[ωB97M-V//ωB97X-D3(BJ) (ωB97X-V for some structures)] gas-phase protolysis Ru(acac)2(CO)2 + HCl → Ru(acac)Cl(CO)2 + Hacac, Hacac: acetylacetone (enol), acac: acetylacetonate: Eckart-barrier tunneling enhancement factor at the highest saddle point at 100 °C = 1, Eckart-barrier tunneling enhancement factor at the highest saddle point at 200 °C = 1, Eckart-barrier tunneling enhancement factor at the highest saddle point at 300 °C = 1, Eckart-barrier tunneling enhancement factor at the highest saddle point at 400 °C = 1
[ωB97M-V//ωB97X-D3(BJ)] protonolysis reaction SiH3N(CH3)2(g) + (CH3)2NNH2(g) → SiH3NHN(CH3)2(g) + HN(CH3)2(g): Eckart-barrier tunneling enhancement factor at the highest saddle point at 100 °C = 3.8, Eckart-barrier tunneling enhancement factor at the highest saddle point at 200 °C = 2.2, Eckart-barrier tunneling enhancement factor at the highest saddle point at 300 °C = 1.7, Eckart-barrier tunneling enhancement factor at the highest saddle point at 400 °C = 1.4
[ωB97M-V//ωB97X-D3(BJ)] the gas-phase protolysis InCp + CH3C(O)OH → In(CH3C(O)O) + CpH: Eckart-barrier tunneling enhancement factor at the highest saddle point at 100 °C = 4.7, Eckart-barrier tunneling enhancement factor at the highest saddle point at 200 °C = 2.5, Eckart-barrier tunneling enhancement factor at the highest saddle point at 300 °C = 1.9, Eckart-barrier tunneling enhancement factor at the highest saddle point at 400 °C = 1.6
[ωB97M-V//ωB97X-D3(BJ)] protolysis WOCl4 + CH3CH(CH3)OH → WO(CH3CH(CH3)O)Cl3 + HCl (gas phase): Eckart-barrier tunneling enhancement factor at the highest saddle point at 100 °C = 1, Eckart-barrier tunneling enhancement factor at the highest saddle point at 200 °C = 1, Eckart-barrier tunneling enhancement factor at the highest saddle point at 300 °C = 1, Eckart-barrier tunneling enhancement factor at the highest saddle point at 400 °C = 1
[ωB97M-V//ωB97X-D3(BJ)] protonolysis reaction Si(CH3)4(g) + CH3CH2OH(g) → Si(CH3)3(OCH2CH3)(g) + CH4(g): Eckart-barrier tunneling enhancement factor at the highest saddle point at 100 °C = 1.6, Eckart-barrier tunneling enhancement factor at the highest saddle point at 200 °C = 1.3, Eckart-barrier tunneling enhancement factor at the highest saddle point at 300 °C = 1.2, Eckart-barrier tunneling enhancement factor at the highest saddle point at 400 °C = 1.1
[ωB97M-V//ωB97X-D3(BJ)] gas-phase addition reaction Ir[MeC(NMe)2](CO)2 + H2O → IrH[MeC(NMe)2](OH)(CO)2, Me-amd: N,N'-dimethylacetamidinate: Eckart-barrier tunneling enhancement factor at the highest saddle point at 100 °C = 4.5, Eckart-barrier tunneling enhancement factor at the highest saddle point at 200 °C = 2.3, Eckart-barrier tunneling enhancement factor at the highest saddle point at 300 °C = 1.7, Eckart-barrier tunneling enhancement factor at the highest saddle point at 400 °C = 1.5
[ωB97M-V//ωB97X-D3(BJ)] protonolysis reaction GeCl3OH(g) + H2O(g) → GeCl2(OH)2(g) + HCl(g): Eckart-barrier tunneling enhancement factor at the highest saddle point at 100 °C = 1, Eckart-barrier tunneling enhancement factor at the highest saddle point at 200 °C = 1, Eckart-barrier tunneling enhancement factor at the highest saddle point at 300 °C = 1, Eckart-barrier tunneling enhancement factor at the highest saddle point at 400 °C = 1
[ωB97M-V//ωB97X-D3(BJ)] protonolysis reaction WCl4F(g) + HF(g) → WCl3F2(g) + HCl(g): Eckart-barrier tunneling enhancement factor at the highest saddle point at 100 °C = 1, Eckart-barrier tunneling enhancement factor at the highest saddle point at 200 °C = 1, Eckart-barrier tunneling enhancement factor at the highest saddle point at 300 °C = 1, Eckart-barrier tunneling enhancement factor at the highest saddle point at 400 °C = 1
[ωB97M-V//ωB97X-D3(BJ)] gas-phase ligand exchange PtH(MeCp)(CH3)2 + BH3 → PtH2(MeCp)(CH3) + BH2CH3: Eckart-barrier tunneling enhancement factor at the highest saddle point at 100 °C = 1, Eckart-barrier tunneling enhancement factor at the highest saddle point at 200 °C = 1, Eckart-barrier tunneling enhancement factor at the highest saddle point at 300 °C = 1, Eckart-barrier tunneling enhancement factor at the highest saddle point at 400 °C = 1
[ωB97M-V//ωB97X-D3(BJ)] gas-phase ligand-exchange reaction TaHI4 + AlH3 → TaH2I3 + AlH2I: Eckart-barrier tunneling enhancement factor at the highest saddle point at 100 °C = 1, Eckart-barrier tunneling enhancement factor at the highest saddle point at 200 °C = 1, Eckart-barrier tunneling enhancement factor at the highest saddle point at 300 °C = 1, Eckart-barrier tunneling enhancement factor at the highest saddle point at 400 °C = 1
[ωB97M-V//ωB97X-D3(BJ)] the gas-phase protolysis Al(C2H5)2(OH) + H2O → Al(C2H5)(OH)2 + C2H6: Eckart-barrier tunneling enhancement factor at the highest saddle point at 100 °C = 1, Eckart-barrier tunneling enhancement factor at the highest saddle point at 200 °C = 1, Eckart-barrier tunneling enhancement factor at the highest saddle point at 300 °C = 1, Eckart-barrier tunneling enhancement factor at the highest saddle point at 400 °C = 1
[ωB97M-V//ωB97X-D3(BJ)] protonolysis reaction ReCl5(g) + N2H4(g) → Re(NH2NH)Cl4(g) + HCl(g): Eckart-barrier tunneling enhancement factor at the highest saddle point at 100 °C = 1, Eckart-barrier tunneling enhancement factor at the highest saddle point at 200 °C = 1, Eckart-barrier tunneling enhancement factor at the highest saddle point at 300 °C = 1, Eckart-barrier tunneling enhancement factor at the highest saddle point at 400 °C = 1